Calculated properties

Sc₂SeS (R3m) by r2SCAN → resistivity times mean free path along worst axis 191 ×10⁻¹⁶ Ω m²
Ti₅NbPt₆ intermetallic (Cmmm) by r2SCAN → resistivity times mean free path along worst axis 11.8 ×10⁻¹⁶ Ω m², spin polarisation of current -2 %
Zr₄InSnC₂ (zirconium indium tin carbide) (P6̄m2) by r2SCAN → resistivity times mean free path along worst axis 36.7 ×10⁻¹⁶ Ω m²
Ca₃SnBi₄ intermetallic (Pmn2₁) by r2SCAN+rVV10 → resistivity times mean free path along worst axis 71.8 ×10⁻¹⁶ Ω m²
Sr₃Pd₄Sn₄ intermetallic (Immm) by r2SCAN → resistivity times mean free path along worst axis 56.9 ×10⁻¹⁶ Ω m²
Ba₆Pd₂Ag intermetallic (P3̄1m) by r2SCAN → resistivity times mean free path along worst axis 48.5 ×10⁻¹⁶ Ω m²
La4BiTe3 (Cmmm) by r2SCAN+rVV10 → resistivity times mean free path along worst axis 19.9 ×10⁻¹⁶ Ω m²
W₅Mo intermetallic (Cmmm) by r2SCAN → resistivity times mean free path along worst axis 9.75 ×10⁻¹⁶ Ω m²
La₆RuAg₅ intermetallic (Cmmm) by r2SCAN → resistivity times mean free path along worst axis 18.0 ×10⁻¹⁶ Ω m²
Zr₂V₁₇ intermetallic (R3̄m) by r2SCAN → resistivity times mean free path along worst axis 19.2 ×10⁻¹⁶ Ω m², spin polarisation of current -1 %
Hf₈Co₃Cu intermetallic (C222) by r2SCAN → resistivity times mean free path along worst axis 28.1 ×10⁻¹⁶ Ω m², spin polarisation of current -16 %
PdPtSn intermetallic (P6₃/mmc) by r2SCAN → resistivity times mean free path along worst axis 12.3 ×10⁻¹⁶ Ω m²
Mg2PdAg (P4/mmm) by r2SCAN → resistivity times mean free path along worst axis 9.35 ×10⁻¹⁶ Ω m²
Hf₄BCS₂ (P2/m) by r2SCAN → resistivity times mean free path along worst axis 50.1 ×10⁻¹⁶ Ω m²
YFe2Ni (R-3m) by r2SCAN → resistivity times mean free path along worst axis 17.9 ×10⁻¹⁶ Ω m², spin polarisation of current 58 %
Sc₂NiRh₃ intermetallic (R3̄m) by r2SCAN → resistivity times mean free path along worst axis 13.8 ×10⁻¹⁶ Ω m²
Ti₂Ga₃ intermetallic (Fdd2) by r2SCAN → resistivity times mean free path along worst axis 24.6 ×10⁻¹⁶ Ω m²
Ca₄Pt intermetallic (I4₁/amd) by r2SCAN → resistivity times mean free path along worst axis 29.8 ×10⁻¹⁶ Ω m²
Ta14WIr (Cmmm) by r2SCAN → resistivity times mean free path along worst axis 13.2 ×10⁻¹⁶ Ω m²
Mg₂Ni₃Al intermetallic (R3̄m) by r2SCAN → resistivity times mean free path along worst axis 21.1 ×10⁻¹⁶ Ω m²
HfCuBi (I4/mmm) by r2SCAN+rVV10 → resistivity times mean free path along worst axis 238 ×10⁻¹⁶ Ω m²
La₂Mg₃Cu₉ intermetallic (C222) by r2SCAN → resistivity times mean free path along worst axis 20.4 ×10⁻¹⁶ Ω m²
Y₆Ag₅Ge (yttrium silver germanide) (Cmmm) by r2SCAN → resistivity times mean free path along worst axis 27.6 ×10⁻¹⁶ Ω m²
DyCo₂B₂ (dysprosium cobalt boride) (I4/mmm) by r2SCAN → resistivity times mean free path along worst axis 18.7 ×10⁻¹⁶ Ω m²
Mg₈In₂Bi intermetallic (C2/m) by r2SCAN → resistivity times mean free path along worst axis 13.4 ×10⁻¹⁶ Ω m²
TaMo₆ intermetallic (R3̄) by r2SCAN → resistivity times mean free path along worst axis 8.46 ×10⁻¹⁶ Ω m²
Zr₃Mn₂Ga intermetallic (P4/mmm) by r2SCAN → resistivity times mean free path along worst axis 41.2 ×10⁻¹⁶ Ω m²
La2InAl2 (P4/mbm) by r2SCAN → resistivity times mean free path along worst axis 23.1 ×10⁻¹⁶ Ω m²
Ba₂SrLaO₄ (barium strontium lanthanum oxide) (P2/m) by r2SCAN → resistivity times mean free path along worst axis 28.6 ×10⁻¹⁶ Ω m²
Ti2CrNi (P4/mmm) by r2SCAN → resistivity times mean free path along worst axis 11.9 ×10⁻¹⁶ Ω m², spin polarisation of current -19 %
Sc₂Pd₂Si₃ (scandium palladium silicide) (Cmcm) by r2SCAN → resistivity times mean free path along worst axis 40.1 ×10⁻¹⁶ Ω m²
CaMg₃In₇ intermetallic (Cmcm) by r2SCAN → resistivity times mean free path along worst axis 24.1 ×10⁻¹⁶ Ω m²